Simulation summary

formula  symmetry  system  theory  remark  result
intermetallic TiVCo4Sn2  P4/mmm  1 + 1 superlattice  PBEsol  doubtful  DOS within ~0.4 eV of E_F 0.729 states/eV per atom; spin polarisation near the Fermi level 23.93 %
intermetallic AgPb  P4/nmm  2 + 2 superlattice  EAM (force field)  -  atomic volume 23.6 Å³ per atom
zinc-blende AlP  F-43m  -  revPBE  -  atomic volume 21.2 Å³ per atom
Al3Sn  I4/mmm  -  PBE  -  DOS within ~0.4 eV of E_F 0.431 states/eV per atom